First-principles data

- niobium vanadium boride Nb2VB4 (Immm, orthorhombic): DFT (r2SCAN) volume-specific absorption cross-section σ_abs/V of a small sphere in H₂O (400–700 nm) 12 μm²/μm³, volume-specific absorption cross-section σ_abs/V of a small sphere in H₂O (700–1350 nm) 5.8 μm²/μm³
- BaMg4In (Cmcm): DFT (r2SCAN) volume-specific absorption cross-section σ_abs/V of a small sphere in H₂O (400–700 nm) 16 μm²/μm³, volume-specific absorption cross-section σ_abs/V of a small sphere in H₂O (700–1350 nm) 5.6 μm²/μm³
- La-Pd-Ga compound La3Pd3Ga8 (Immm, orthorhombic): DFT (r2SCAN) volume-specific absorption cross-section σ_abs/V of a small sphere in H₂O (400–700 nm) 12 μm²/μm³, volume-specific absorption cross-section σ_abs/V of a small sphere in H₂O (700–1350 nm) 3.4 μm²/μm³
- Nb-Ir-Ga compound Nb12IrGa3 (Pmmm, orthorhombic): DFT (r2SCAN) volume-specific absorption cross-section σ_abs/V of a small sphere in H₂O (400–700 nm) 11 μm²/μm³, volume-specific absorption cross-section σ_abs/V of a small sphere in H₂O (700–1350 nm) 3.5 μm²/μm³
- B2GeNb4P (P-6m2, hexagonal): DFT (r2SCAN) volume-specific absorption cross-section σ_abs/V of a small sphere in H₂O (400–700 nm) 12 μm²/μm³, volume-specific absorption cross-section σ_abs/V of a small sphere in H₂O (700–1350 nm) 4.1 μm²/μm³
- LaNiZn (C2/m): DFT (r2SCAN) volume-specific absorption cross-section σ_abs/V of a small sphere in H₂O (400–700 nm) 16 μm²/μm³, volume-specific absorption cross-section σ_abs/V of a small sphere in H₂O (700–1350 nm) 5.5 μm²/μm³
- Ca3AgAl3 (C2/m): DFT (r2SCAN) volume-specific absorption cross-section σ_abs/V of a small sphere in H₂O (400–700 nm) 29 μm²/μm³, volume-specific absorption cross-section σ_abs/V of a small sphere in H₂O (700–1350 nm) 5.9 μm²/μm³
- Mg3Rh4Bi (R-3m): DFT (r2SCAN) volume-specific absorption cross-section σ_abs/V of a small sphere in H₂O (400–700 nm) 19 μm²/μm³, volume-specific absorption cross-section σ_abs/V of a small sphere in H₂O (700–1350 nm) 5.1 μm²/μm³
- Sr-Ag compound Sr3Ag2 (R-3, rhombohedral): DFT (r2SCAN) volume-specific absorption cross-section σ_abs/V of a small sphere in H₂O (400–700 nm) 52 μm²/μm³, volume-specific absorption cross-section σ_abs/V of a small sphere in H₂O (700–1350 nm) 6.6 μm²/μm³
- LaYAl2 (Amm2): DFT (r2SCAN) volume-specific absorption cross-section σ_abs/V of a small sphere in H₂O (400–700 nm) 19 μm²/μm³, volume-specific absorption cross-section σ_abs/V of a small sphere in H₂O (700–1350 nm) 6.4 μm²/μm³
- Ag7Zn2Ga3 (P2/m): DFT (r2SCAN) volume-specific absorption cross-section σ_abs/V of a small sphere in H₂O (400–700 nm) 12 μm²/μm³, volume-specific absorption cross-section σ_abs/V of a small sphere in H₂O (700–1350 nm) 2.0 μm²/μm³
- Sr3In9Al2 (Immm): DFT (r2SCAN) volume-specific absorption cross-section σ_abs/V of a small sphere in H₂O (400–700 nm) 12 μm²/μm³, volume-specific absorption cross-section σ_abs/V of a small sphere in H₂O (700–1350 nm) 4.2 μm²/μm³